compound  space group  system  theory  remark  result
near-interface V_Ga, fully strained (pseudomorphic) In0.5Ga0.5As on InP(001)  -  In0.5Ga0.5As side of interface 1, depth 5.2 Å, 4 As first neighbours  TASK  one site in one model; the defect moves or rebonds away from this site; a broken-symmetry spin state; the same calculation in HSE06 missed its lab check  effective correlation energy U (charge -1) 0.00 eV
Rh(EtCp)(CO)2 adsorbed on Rh(111) precovered with 7.6 CO per nm²  -  1.57 nm² surface supercell  r²SCAN+rVV10//rev-vdW-DF2  the same calculation in rev-vdW-DF2 missed its lab check on clean surfaces; the slab's lower magnetic state isn't used  adsorption energy (negative if bound) -3.56 eV
beta-Ga2O3  C2/m, #12  (Fe_Ga–Zn_Ga) defect complex, charge +1, spin 3/2, on the Ga site with 4 O at a mean 1.84 Å and the Ga site with 6 O at a mean 2.00 Å, about C1 symmetry, nucleus: Fe with 6 O at 1.72 to 2.00 Å, part of the defect and with the most spin  r²SCAN on HSE06 geometries  transition-metal guests' couplings missed their lab check; the ground state is unsure; the orbital term is left out, and may be large  isotropic ⁵⁷Fe hyperfine coupling a -11.6 MHz; axial ⁵⁷Fe hyperfine coupling b (A∥ = a + 2b) 0.89 MHz
the reaction Si3H8* → SiH3SiHSiH3* + H* on Ni/Si-terminated NiSi(111) precovered with 1.9 (EtCp) per nm²  -  1.54 nm² cell  harmonic transition-state theory on optB88-vdW//rev-vdW-DF2  the same calculation in rev-vdW-DF2 missed its lab check on clean surfaces' barriers  log10 of the forward rate constant in s⁻¹ (200 °C) 12.4; log10 of the forward rate constant in s⁻¹ (300 °C) 12.4; log10 of the forward rate constant in s⁻¹ (400 °C) 12.4; log10 of the backward rate constant in s⁻¹ (300 °C, per site at unit coverages) -0.4; log10 of the reaction probability per collision from the gas (300 °C, if the layer doesn't block it) -0.1
hydroxylated (-111) surface of monoclinic HfO2 with 2.3 terminal and 2.3 bridging OH groups per nm²  -  F atom (bonded to Hf of the surface; accepting an H bond from O) of reacted SiMe3F (split into C3H9Si (on O) and F (on Hf)), surface coverage 0.76 nm⁻²  HSE06 ΔSCF on r²SCAN+rVV10 geometries  not checked against measurements; other products may be lower  core-level F 1s binding-energy shift (relative to F bonded to Si in gaseous SiMe3F) -2.63 eV
Al2O3 layer on the (0001) surface of Al0.25Ga0.75N  -  O atom (bonded to 3 Al at 1.73 to 1.94 Å; 1.9 Å from the defect's centre; 4.2 Å into the amorphous Al2O3 from the interface at the Ga face (0001) of Al0.25Ga0.75N) at an O vacancy (charge 0; 2.7 Å into the amorphous Al2O3 from the interface at the Ga face (0001) of Al0.25Ga0.75N) in a stack  PBEsol ΔSCF on HSE06 geometries  atoms' shifts narrowly missed their lab check; one small model of the interface; the glass has partly ordered; atoms move off their sites  core-level O 1s binding-energy shift (relative to the same atom without the defect) 0.75 eV; initial-state part of the O 1s shift (relative to the same atom without the defect) 0.87 eV; final-state (screening) part of the O 1s shift (relative to the same atom without the defect) -0.12 eV
CdSe:Ga (wurtzite, P63mc) with Ga_Cd on 6.25% of the Cd sublattice, 1.1×10²¹ cm⁻³  -  periodically repeated neutral impurity, at the pure host's r2SCAN+rVV10 lattice constants, SOC not included  LAK on r²SCAN geometries  the same calculation in HSE06 missed its lab check  computed change in the band gap (undoped host with as many electrons in jellium) -0.008 eV; rise of the absorption edge (undoped host with as many electrons in jellium) 1.495 eV; optical effective mass (undoped host with as many electrons in jellium) 0.472 m_e; unscreened plasma energy (undoped host with as many electrons in jellium) 1.79 eV
pristine molybdenum (110) substrate  -  Cl atom (bonded to 3 Mo of the surface; one of 2 alike) of reacted AlMeCl2 (split into CH3Al (on Mo) and 2 × Cl (on Mo)), surface coverage 0.89 nm⁻²  RPBE ΔSCF on r²SCAN+rVV10 geometries  not checked against measurements; other products may be lower  core-level Cl 2p3/2 binding-energy shift (relative to Cl bonded to Al in gaseous AlMeCl2, after adding the adsorbate-free surface's work function) -1.87 eV
a bilayer of SnSSe (S-Sn-Se from the bottom) on ZrS2 in AbC BaC stacking  -  sites lettered from the bottom, anions in capitals, strained to a common lattice  optB86b-vdW  not checked against measurements  valence band maximum relative to the vacuum above -5.964 eV; conduction band minimum relative to the vacuum above -5.243 eV
atomic F adsorbed on Al-terminated D023-ZrAl3(110)  -  -  optB88-vdW//rev-vdW-DF2  the same calculation in rev-vdW-DF2 missed its lab check on binding energies  harmonic free energy of adsorption at 10 Pa (200 °C) -4.75 eV; harmonic free energy of adsorption at 10 Pa (300 °C) -4.54 eV; harmonic free energy of adsorption at 10 Pa (400 °C) -4.33 eV
H-terminated Si(110) (apart from the reaction site)  -  band of the bend of OH bonded to Si (mixed with the Si-O stretch of OH bonded to Si; motion of the slab's own bonds; one mode per cell) at the reacting site after the step H2O(g) → OH* + H* (at two bonded surface atoms (bare Si and bare Si)), 1.3 nm² supercell  r²SCAN+rVV10  not checked against measurements; the product may have lower forms  infrared intensity (per cell, field normal to the surface) 4.6 km/mol
second saddle point on the aqueous ClO⁻ oxidation pathway of the Si-Si bond of Si(SiH3)2F-SiH3, a silicon cluster model  -  3 further explicit waters, etchant at 1 mol/L, multistep oxidation; at this point: Si-O forms, Si-Si breaks and O-Cl breaks  B3LYP-D4/C-PCM  -  Si-Si distance (bond to the leaving group) 2.442 Å; magnitude of the imaginary frequency 372 cm-1
cubic Y2O3  Ia-3  F on O's site next to Zr on Y's site, charge -1, spin 1/2, on the Y site with 6 O at a mean 2.28 Å, about C1 symmetry, nucleus: Y with 5 O at 2.22 to 2.35 Å and 1 F at 2.31 Å, with the most spin  r²SCAN on HSE06 geometries  hardly checked against measurements for such a metal; the orbital term is left out, and may be large; the isotropic part lacks core polarization  isotropic ⁸⁹Y hyperfine coupling a -49.9 MHz; axial ⁸⁹Y hyperfine coupling b (A∥ = a + 2b) -2.92 MHz
reaction Ru(dmbd)(CO)3* → Ru(CH3C(CH2)C(CH2)CH2)(CO)3* + H* on Al-terminated RuAl(100) precovered with 22.3 Ru per nm²  -  1.61 nm² cell, dmbd: 2,3-dimethylbutadiene  RPBE//rev-vdW-DF2  the search may have missed a lower arrangement of the layer  energy of the transition state relative to the gas-phase reactant -2.41 eV
amorphous gallium zinc oxide with an atomic Ga:Zn ratio of 2:1  -  Ga atom (bonded to 4 O; 3.90 Å from the defect) at an O vacancy holding two H (charge +2; as one H on metal and a hydroxyl; the missing O was bonded to 2 Ga and 2 Zn; nearest metals Ga at 1.9 Å, Zn at 1.9 Å, Ga at 2.4 Å, Zn at 2.5 Å and Zn at 3.3 Å)  LAK on r²SCAN geometries  such values missed their lab check; a learned potential made the glass  quadrupole coupling C_Q of ⁷¹Ga 24.1 MHz
ZrSiO4  I41/amd  Al on Si's site, net spin 1 μB at charge 0 and 0 μB at charge -1  DD-r²SCAN  the same atoms are lower as another defect  mass-weighted displacement ΔQ between the charge states (0/-1) 2.52 amu^½ Å; largest displacement of an atom between the charge states (0/-1) 0.19 Å
reaction Ru(chd)(CO)3* → Ru(chd)(CO)2* + CO* on Ru(10-15) precovered with 5.9 NH per nm²  -  1.69 nm² cell, chd: 1,3-cyclohexadiene  harmonic transition-state theory on RPBE//rev-vdW-DF2  the layer rearranges into a higher form than its reference, and a lower one may exist; an adsorbed state may be short-lived; the search may have missed a lower arrangement of the layer; may be too fast, as any rise to the separated fragments isn't counted  log10 of the forward rate constant in s⁻¹ (200 °C) 11.4; log10 of the forward rate constant in s⁻¹ (300 °C) 11.7; log10 of the forward rate constant in s⁻¹ (400 °C) 12.0
gas-phase dissociation Zr(SiMe3)(OMe)3 → Zr(SiMe3)(OMe)2 + OCH3  -  -  PBE0-D3(BJ)//ωB97X-D3(BJ)  not checked against measurements  bond dissociation energy at 0 K 5.02 eV
a-HfO2/a-In2O3 stack  -  O atom (bonded to 1 H at 0.97 Å and 2 In at 2.10 to 2.22 Å; bonded to the added H; 5.8 Å into the amorphous In2O3 from the interface) at an O vacancy with added 2 H (charge +4; 5.2 Å into the amorphous In2O3 from the interface) in a stack  HSE06 ΔSCF  atoms' shifts narrowly missed their lab check; one small model of the interface; includes a wider rearrangement of the stack; an unsure alignment; the passivant doesn't stay bonded at the defect  core-level O 1s binding-energy shift (relative to the same atom without the defect) 1.71 eV
O interstitial in amorphous In-Ga-Zn-O (In:Ga:Zn = 1:4:1)  -  site stable as a peroxide at charge 0, O coordinated by Ga (1.94 Å) and In (2.22 Å), its partner O by Ga (1.93 Å) and Ga (2.27 Å), with E_F at the CBM and the chemical potential taken from ½O2  DD-PBE0  a learned potential made the glass; not checked against measurements, and a related check on crystals missed; one site in one model  formation energy (charge 0) 1.29 eV; formation energy (charge -2) -3.10 eV
reaction CuI* → Cu* + I* on Al/Cu-terminated θ-CuAl2(101)  -  -  harmonic transition-state theory on RPBE//rev-vdW-DF2  -  log10 of the forward rate constant in s⁻¹ (200 °C) 11.8; log10 of the forward rate constant in s⁻¹ (300 °C) 11.9; log10 of the forward rate constant in s⁻¹ (400 °C) 11.9; log10 of the backward rate constant in s⁻¹ (300 °C, per site at unit coverages) 10.8; log10 of the reaction probability per collision from the gas (300 °C) 0.0
bare (111) surface of cubic bixbyite In2O3  -  surface In atom (bonded to 4 O, and to 2 F of the adsorbate; 1.2 Å below the adsorbate-free surface's top heavy atom) beside reacted F2 (split into 2 × F (on In)), surface coverage 0.56 nm⁻²  r²SCAN ΔSCF on r²SCAN+rVV10 geometries  its lab check passed, but had no case like this; other products may be lower  core-level In 3d5/2 binding-energy shift (relative to the substrate's own line) 0.68 eV; initial-state part of the In 3d5/2 shift (relative to the substrate's own line) 0.45 eV; final-state (screening) part of the In 3d5/2 shift (relative to the substrate's own line) 0.23 eV
pristine (111) facet of Pt  -  ordered monolayer of the sulfonic acid C18H38O3S (R-SO3H → RSO3* + ½ H2, R = octadecyl), surface density 4.28 molecules per nm², 2 in each cell  rev-vdW-DF2  this kind of calculation missed its lab check; such tilts were far too large; includes a rearrangement of the surface  mean tilt of the tails from the surface normal 42 degrees
wurtzite GaN  -  (P_N–Va_N) defect complex, total spin moment of 0 μB in the +3 charge state and 1 μB in the +2 charge state  r²SCAN + one-dimensional multiphonon theory with HSE06 coupling  one charge is never the lowest (negative U); one charge would lose its carrier to a band; other routes probably dominate; such values missed their lab check badly, and real capture can be far faster  direct multiphonon capture cross-section at 300 K (electron capture at charge +3) 2e-20 cm²
rutile O2Sn  -  point defect Os_Sn, total spin moment of 3 μB in the +1 charge state and 2 μB in the 0 charge state  DFT-HSE06  such values missed their lab check  relaxation energy (charge +1, from the geometry of charge 0) 0.69 eV; Huang Rhys factor (charge +1, from the geometry of charge 0) 14; effective phonon energy (charge +1, along the +1/0 configuration coordinate) 40 meV; relaxation energy (charge 0, from the geometry of charge +1) 0.69 eV; Huang Rhys factor (charge 0, from the geometry of charge +1) 14; effective phonon energy (charge 0, along the +1/0 configuration coordinate) 40 meV
HfZrO4  Pc  La on Hf's site next to N on O's site, polar orthorhombic phase, Hf and Zr in alternate (001) planes, charge +1, spin 1/2, on the O site with 2 Hf and 2 Zr at a mean 2.19 Å, about C1 symmetry, nucleus: Zr with 7 O at 2.00 to 2.38 Å and 1 N at 2.15 Å, 2.15 Å from the atom with the most spin  r²SCAN on HSE06 geometries  this charge is never the stable one; the isotropic part is numerically unsure by about 3 MHz; the isotropic part lacks core polarization; in a test radical the isotropic part was over 25% off the all-electron value  isotropic ⁹¹Zr hyperfine coupling a 9.93 MHz
hydroxylated α-cristobalite SiO2(101) (single silanols, 4.9 OH/nm²)  -  C atom (in C3H11HfO3Si; bonded to 3 H and Si; one of 3 alike) of the adsorbed product of the step Hf-O-H* + SiMe3(NMe2) → Hf-O-SiMe3* + HNMe2 (earlier: HfCl4 binds at O-H and loses Cl as HCl, then H2O replaces the grafted group's Cl with OH, releasing HCl (three times)), surface coverage 0.61 nm⁻²  PBEsol ΔSCF on r²SCAN+rVV10 geometries  not checked against measurements; the product may have lower forms  core-level C 1s binding-energy shift (relative to C bonded to 3 H and Si in gaseous SiMe3(NMe2)) -0.03 eV
Al3GaP4  P-43m, #215  point defect Ir_Ga, alloy with an ordered atomic arrangement  DFT-r2SCAN  this charge state isn't settled  Bader charge of the Ir atom (defect charge 0) -0.13 e
pristine (110) facet of Nb  -  ordered monolayer of the amine C8H19N (R-NH2 → RNH2*, R = octyl), surface density 5.21 molecules per nm², 2 in each cell  optB88-vdW on rev-vdW-DF2 geometries  not checked against measurements; noisy by about 0.05 eV  work function of the uncoated surface 4.70 eV
an N dangling bond (backed by two Al and one Ga) near the interface of SiO2 on the polar faces of Al0.25Ga0.75N  -  0.8 Å into the Al0.25Ga0.75N from interface 2, the N face, (000-1), of Al0.25Ga0.75N against SiO2, total charge 0, reaction: N-H → bare N + H on a nearby anion  DFT-HSE06  one path at one site in one model; the end is hardly a minimum; not checked against measurements  reverse barrier 0.01 eV; reaction energy (final less initial state) 1.11 eV
Al3N4Y  Cm, #8  point defect Ag_Y, alloy with an ordered atomic arrangement  DFT-HSE06  less sure for a partly filled d or f shell; the host's gap may be too narrow  transition level above valence band (+2/0) 1.03 eV; transition level below conduction band (+2/0) 2.70 eV; transition level above valence band (0/-1) 1.41 eV; transition level below conduction band (0/-1) 2.32 eV; transition level above valence band (-1/-2) 2.11 eV; transition level below conduction band (-1/-2) 1.62 eV
cubic Sc2O3  Ia-3  Rh on Sc's site, on the 8a site with 6 O neighbours at a mean 2.12 Å  DFT-r2SCAN  the spin is unsure  unpaired electrons (charge -4) 0.0; local moment on the Rh atom (charge +3, in its PAW sphere) 1.44 μB; local moment on the Rh atom (charge +2, in its PAW sphere) 1.27 μB; local moment on the Rh atom (charge +1, in its PAW sphere) 0.75 μB; local moment on the Rh atom (charge -1, in its PAW sphere) 0.83 μB; local moment on the Rh atom (charge -2, in its PAW sphere) 1.73 μB